Simulation summary

rhodium aluminide (Pm$\bar{3}$m, No. 221), vacancy-mediated Cd diffusion, on the Al sublattice, in a pair with one Al vacancy by PBEsol on r2SCAN geometries (remark: not checked against measurements) -> solute–vacancy binding enthalpy at 0 K (positive when the pair is bound) -0.05 eV
step H$_2$O* + F* → HF* + OH* on Mo(321) with a preadsorbed F coverage of 10.8 nm⁻², A = 1.11 nm² by rev-vdW-DF2 (remark: this method missed its lab check on clean surfaces' barriers; it binds differently on the clean surface) -> change in apparent activation energy relative to the clean surface, both measured from the gas phase 1.28 eV
HfZrO4 (Pc), Sr on Hf's site next to Y on Hf's site, polar orthorhombic phase, Hf and Zr in alternate (001) planes, charge 0, spin 1/2, about C1 symmetry, nucleus: Zr with 7 O at 2.08 to 2.30 Å, 2.11 Å from the atom with the most spin by PBEsol on HSE06 geometries (remark: a lower, rearranged state exists; the isotropic part is numerically unsure by about 3 MHz; the isotropic part lacks core polarization) -> a$_{iso}$(⁹¹Zr) 8.95 MHz
amorphous In-Ga-O with In:Ga = 1:2, O atom (bonded to 3 Ga at 1.80 to 2.00 Å), quenched, defect-free, sample ID 4 by HSE06 on r2SCAN geometries (remark: such values missed their lab check; a learned potential made the glass) -> electric quadrupole coupling constant C_Q of the O-17 nucleus 5.92 MHz
hydroxylated α-cristobalite SiO$_2$(101) (single silanols, 4.9 OH/nm²), surface O atom (bonded to H and Si, and to Ni of the adsorbate; 0.3 Å below the adsorbate-free surface's top heavy atom) beside the adsorbed product of the step O-Ni(C5H5)* + H2S → O-Ni(SH)* + CpH (earlier: NiCp2 binds at O-H and loses Cp as CpH), coverage = 0.61/nm2 by r2SCAN ΔSCF on r2SCAN+rVV10 geometries (remark: its lab check passed, but had no case like this; the product may have lower forms) -> O 1s BE (vs. E$_{vac}$ of the adsorbate-free surface, one-point calibration to experiment) 539.81 eV, XPS chemical shift of O 1s from the substrate component 1.84 eV, initial-state O 1s chemical shift referenced to the substrate signal 1.66 eV, O 1s final-state shift vs. the substrate line 0.18 eV
amorphous As2Se3, reaction As-As + HF → As-F + H-As of one molecule with one As-As bond, at one 2.57 Å bond picked for a low product, with the attacked As bonded to 2 Se and 1 As, and the leaving As to 2 Se and 1 As at angles of 97° and 98° to the bond by r2SCAN+rVV10 (remark: a learned potential made the glass) -> zero-point vibrational energy correction for the pre-reactive complex with respect to the separated molecule and glass 0.04 eV, zero-point energy correction to the reaction energy (relative to the free gas and the empty glass) 0.00 eV
the gas-phase abstraction Rh(Me-amd)(CO)2 + NH2 → Rh(CH3NC(CH2)NCH3)(CO)2 + NH3, Me-amd: N,N'-dimethylacetamidinate by ωB97M-V//ωB97X-D3(BJ) (remark: this method missed its lab check on transition metals' reaction enthalpies) -> enthalpy of reaction at 298 K -42.6 kJ/mol, Gibbs free energy change for the reaction at 100 °C and 1 bar -41.4 kJ/mol, Gibbs free energy change for the reaction at 200 °C and 1 bar -41.6 kJ/mol, Gibbs free energy change for the reaction at 300 °C and 1 bar -41.8 kJ/mol, Gibbs free energy change for the reaction at 400 °C and 1 bar -42.2 kJ/mol
SiMe3(NHSiMe3) adsorbed on chlorinated rutile TiO2(110), with 2.6 terminal Cl and 2.6 bridging Cl per nm², not dissociated, surface concentration 0.87E14 cm-2 by r2SCAN+rVV10 -> surface preparation energy (distortion to the adsorption geometry) 0.11 eV, adsorbate deformation energy 0.11 eV, interaction term of the adsorption energy, with adsorbate and surface in their deformed geometries -1.10 eV, adsorption energy contribution from nonlocal vdW correlation -0.60 eV